First-principles data

Formula & Space group & System & Theory & Remark & Lowest resonance frequency of phonon scattering from scattering phase shifts, sharp and broad resonances alike [THz] \\
\hline
tetragonal germanium oxide & - & substitutional N on the O site (N$_\text{O}$), neutral, 1 unpaired electron & HSE06 (partly with r2SCAN force constants) + T-matrix & not checked against measurements; leaves out scattering by the defect's spin or reorientation & 11 \\
zinc-blende GaSb & F-43m & Hf on Ga's site, charge +1 & PBEsol (partly with r2SCAN force constants) + T-matrix & not checked against measurements; the defect's scattering is probably a little low; a charged defect's resonance can depend on the cell's size; the host's gap nearly or wholly closes in this functional & 1.2 \\
α-aluminium oxide & - & substitutional Er on the Al site (Er$_\text{Al}$), neutral & r2SCAN + T-matrix & not checked against measurements & 3.0 \\
zinc-blende boron nitride & - & Mo interstitial (Mo$_\text{i}$), neutral & HSE06 (partly with r2SCAN force constants) + T-matrix & not checked against measurements; from a small supercell, whose images affect the defect strongly & 5.1 \\
rhombohedral IGZO & R3m, No. 160 & substitutional Gd on the In site (Gd$_\text{In}$), ordered model, neutral & r2SCAN + T-matrix & not checked against measurements; the real, disordered material conducts heat much less well & 2.1 \\
elemental silicon-I & - & Al interstitial (Al$_\text{i}$), charge +2, 1 unpaired electron & HSE06 (partly with r2SCAN force constants) + T-matrix & not checked against measurements; leaves out scattering by the defect's spin or reorientation & 7.0 \\
ZB gallium monoarsenide & - & substitutional Bi on the As site (Bi$_\text{As}$), neutral & HSE06 (partly with r2SCAN force constants) + T-matrix & not checked against measurements & 1.7 \\
3C-SiC & F-43m & Pt on C's site, charge +1, 1 unpaired electron & r2SCAN + T-matrix & not checked against measurements; the defect's scattering is probably a little low; a charged defect's resonance can depend on the cell's size; leaves out scattering by the defect's spin or reorientation & 2.6 \\
zinc-blende GeSi & F-43m & C on Si's site, ordered model, neutral & r2SCAN + T-matrix & not checked against measurements; the real, disordered material conducts heat much less well & 4.8 \\
w-aluminium nitride & - & substitutional Au on the Al site (Au$_\text{Al}$), charge -2 & PBEsol (partly with r2SCAN force constants) + T-matrix & not checked against measurements; the defect's scattering is probably a little low; a charged defect's resonance can depend on the cell's size; from a small supercell, whose images affect the defect strongly; rough, as an atom is too loosely held to be harmonic & 1.0 \\
beta-Ga2O3 & C2/m & Cu on Ga's site, octahedral Ga site, neutral, 2 unpaired electrons & PBEsol (partly with r2SCAN force constants) + T-matrix & not checked against measurements; leaves out scattering by the defect's spin or reorientation & 4.9 \\
beta-trisilicon tetranitride & P6$_{3}$/m, No. 176 & substitutional Er on the Si site (Er$_\text{Si}$), charge -1 & HSE06 (partly with r2SCAN force constants) + T-matrix & not checked against measurements; the defect's scattering is probably a little low; a charged defect's resonance can depend on the cell's size; this method makes the pure crystal's conductivity far too high & 2.4 \\
zincite (zinc monoxide) & - & oxygen monovacancy (V_O), charge +2 & PBEsol (partly with r2SCAN force constants) + T-matrix & not checked against measurements; the defect's scattering is probably a little low; a charged defect's resonance can depend on the cell's size; a lower structure may have been missed; this charge state may not be the stable one & 2.2 \\
wurtzite GaN & P63mc & interstitial Ni, charge +2, 2 unpaired electrons & r2SCAN + T-matrix & not checked against measurements; the defect's scattering is probably a little low; a charged defect's resonance can depend on the cell's size; leaves out scattering by the defect's spin or reorientation & 3.4 \\
bixbyite indium sesquioxide & - & substitutional B on the O site (B$_\text{O}$), charge +5, B relaxed off the site, like an interstitial beside a vacancy & r2SCAN + T-matrix & not checked against measurements; the defect's scattering is probably a little low; a charged defect's resonance can depend on the cell's size & 2.2 \\
zinc-blende indium monophosphide & - & Ni interstitial (Ni$_\text{i}$), neutral & HSE06 (partly with r2SCAN force constants) + T-matrix & not checked against measurements; rough, as an atom is too loosely held to be harmonic & 1.3 \\